formula & space group & functional & remark & formation energy per atom [eV atom⁻¹] \\
\hline
FRuSe & P3m1, No. 156 & r2SCAN-L & doubtful: it includes the strain energy of another functional's geometry & -0.82 \\
Ca3BN3 & P4/mmm & rev-vdW-DF2 & - & -1.27 \\
YBiO4 & P2/c & DFT (PBEsol) & - & -2.09 \\
BePd$_2$ & I4/mmm, No. 139 & HSE06 hybrid DFT & - & -0.63 \\
MgAu4Sn & F-43m & MACE-MPA-0 (machine-learned potential) & - & -0.15 \\
Mg5STe4 & Imm2 & DFT (PBEsol) & - & -0.92 \\
CsRbCd2Bi2 & P4mm & DFT (PBEsol) & - & -0.33 \\
RuTi$_3$ & Cmcm, No. 63 & SCAN & - & -0.43 \\
CrMn$_2$Pd & Fm$\bar{3}$m, No. 225 & r2SCAN+rVV10 & doubtful: it includes the strain energy of another functional's geometry & 0.09 \\
Na$_2$Pd$_3$Se$_4$ & Fmmm, No. 69 & r2SCAN+rVV10 & - & -0.64 \\
As$_2$O$_2$Se & I4/mmm, No. 139 & MACE-MPA-0 (machine-learned potential) & - & -0.55 \\
AsAuBaCa & F$\bar{4}$3m, No. 216 & DFT (PBEsol) & - & -0.89 \\
La4S4TeSe & C2/m & DFT (PBEsol) & - & -2.01 \\
CsRbKSb & F-43m & PET-MAD-S 1.6+D3(BJ) (machine-learned potential) & - & -0.59 \\
Al$_2$Lu$_6$O & Fm$\bar{3}$m, No. 225 & HSE06 hybrid DFT & - & -0.80 \\
AlGa$_3$In$_3$Sb$_7$ & R3m, No. 160 & DFT-LDA & doubtful: it includes the strain energy of another functional's geometry & -0.08 \\